Computed values

Crystal & Symmetry & Case & Functional & Remark & Result \\
\hline
Zr$_2$PdSi$_2$ & Immm, No. 71 & [010] axis strained uniaxially by +2% & PBEsol & - & density of states within about 0.2 eV of the Fermi energy 0.621 states/eV per atom; strain energy 4.185 meV atom⁻¹; stress along the uniaxial loading direction (positive for tension) 4.066 GPa \\
Ti$_2$MoCo & Fm-3m, No. 225 & - & AM05 & - & density of states within about 0.2 eV of the Fermi energy 1.002 states/eV per atom; mean magnitude of the group velocity on the Fermi surface 3.048 10⁵ m/s \\
Al$_2$B$_3$N$_3$P$_2$ & I-4m2, No. 119 & - & MS-B86bl & - & density of states within about 0.2 eV of the Fermi energy 0.227 states/eV per atom \\
Rh$_5$Fe & P4/mmm, No. 123 & under an applied pressure of 5 GPa & r2SCAN & not the ground state & density of states within about 0.2 eV of the Fermi energy 1.182 states/eV per atom; spin polarisation near the Fermi level -0.88 %; maximum site-projected spin moment 2.997 μ_B \\
LaPdAuSn$_2$ & P4/nmm, No. 129 & [110] axis strained uniaxially by -0.75% & MVS & - & density of states within about 0.2 eV of the Fermi energy 0.364 states/eV per atom \\
Ir2Ni & Cmcm & - & r2SCAN & - & density of states within about 0.2 eV of the Fermi energy 1.111 states/eV per atom; Hill shear modulus 162.6 GPa; E$_{Hill}$ 418.2 GPa; VRH Poisson's ratio 0.286; longitudinal sound velocity v$_l$ (polycrystalline) 5.378 km s⁻¹; v$_t$ (polycrystal) 2.945 km s⁻¹ \\
MnAu$_4$Zn$_3$ & I4/mmm, No. 139 & - & PBEsol & - & density of states within about 0.2 eV of the Fermi energy 0.271 states/eV per atom; spin polarisation near the Fermi level -1.93 %; maximum site-projected spin moment 3.767 μ_B; E$_{MAE}$ (easy axis > 0) -0.223 meV atom⁻¹; MAE density (easy axis if positive) -2.318 MJ/m³; local orbital moment on the most magnetic species -0.015 μ_B \\
MnNi$_5$ & P-62m, No. 189 & - & BLYP+SOC & - & density of states within about 0.2 eV of the Fermi energy 1.400 states/eV per atom; maximum site-projected spin moment 2.952 μ_B; magnitude of the largest atomic orbital magnetic moment 0.044 μ_B \\
La$_2$Cu$_4$P$_3$ & I-4m2, No. 119 & lattice fixed to that of La$_2$Pd$_4$P$_3$ & PBEsol & - & density of states within about 0.2 eV of the Fermi energy 0.539 states/eV per atom \\
Mg$_3$HgAg$_2$ & P4/mmm, No. 123 & - & PBEsol & - & density of states within about 0.2 eV of the Fermi energy 0.295 states/eV per atom \\
RuCo$_5$Cu$_2$ & Immm, No. 71 & +4.5% [001]/[100] shear strain & LDA (VWN) & - & density of states within about 0.2 eV of the Fermi energy 1.406 states/eV per atom; spin polarisation near the Fermi level -44.57 %; maximum site-projected spin moment 1.515 μ_B \\
Ti$_4$CuNi & P4/mmm, No. 123 & under an applied pressure of 8 GPa & mBEEF & - & density of states within about 0.2 eV of the Fermi energy 0.590 states/eV per atom \\
Ba$_2$CoLiN & P4/mmm, No. 123 & - & LDA & - & density of states within about 0.2 eV of the Fermi energy 0.550 states/eV per atom \\
trigonal Pd3SSe4Te & P3m1 & under biaxial strain of +0.5% in the (0001) plane & r2SCAN & - & density of states within about 0.2 eV of the Fermi energy 0.417 states/eV per atom \\
CdMgSTe & I-4m2, No. 119 & under an applied pressure of 6 GPa & PBEsol & - & density of states within about 0.2 eV of the Fermi energy 0.102 states/eV per atom \\
rhombohedral perovskite LaCuO$_3$ & - & +2% [11-20] uniaxial strain, lateral dimensions fixed & LAK & - & density of states within about 0.2 eV of the Fermi energy 0.254 states/eV per atom \\